Within DFT-r2SCAN, Hf on Sn's site next to a vacancy of Sn in rutile SnO2 in P42/mnm (in the lowest form on its migration path) (remark: depends on the cell's size; not checked against measurements) is found to have a P_min (q = -4, E_F at VBM), lowest principal value of the elastic dipole tensor P_ij (P > 0 for expansion) of 13.6 eV, an intermediate principal value of the force dipole tensor (elastic dipole, positive for dilation of the crystal) in the -4 charge state, E_F at the valence band top of 18.0 eV and a maximum principal elastic dipole, charge -4, E_F − E_VBM = 0 (positive for expansion) of 18.4 eV. Within HSEsol, a nearest-neighbor Zr_In–Mg_In pair in bixbyite indium oxide in Ia-3, No. 206 (lowest-energy configuration for each charge state) (remark: not checked against measurements) is found to have a lowest eigenvalue of the elastic dipole tensor in charge state 0 (positive for lattice expansion) of -6.3 eV, an intermediate eigenvalue of the elastic dipole tensor in charge state 0 (positive for lattice expansion) of -5.7 eV and an elastic dipole tensor, max. principal value (q = 0, > 0 for expansion) of -5.1 eV. Within DFT-r2SCAN, a nearest-neighbor H_i–Sc_Al pair in aluminum nitride (AlN) (lowest-energy configuration for each charge state) (remark: not checked against measurements) is found to have a P_min (q = +1, E_F at VBM), lowest principal value of the elastic dipole tensor P_ij (P > 0 for expansion) of 9.2 eV, an intermediate principal value of the force dipole tensor (elastic dipole, positive for dilation of the crystal) in the +1 charge state, E_F at the valence band top of 10.4 eV and a maximum principal elastic dipole, charge +1, E_F − E_VBM = 0 (positive for expansion) of 15.1 eV. Within DFT-HSE06, C on O's site next to C on O's site in HfZrO4 in Pc (an ordered alloy, in its lowest form at each charge) (remark: not checked against measurements) is found to have a P_min (q = -2, E_F at VBM), lowest principal value of the elastic dipole tensor P_ij (P > 0 for expansion) of -0.7 eV, an intermediate principal value of the force dipole tensor (elastic dipole, positive for dilation of the crystal) in the -2 charge state, E_F at the valence band top of 8.0 eV and a maximum principal elastic dipole, charge -2, E_F − E_VBM = 0 (positive for expansion) of 19.5 eV.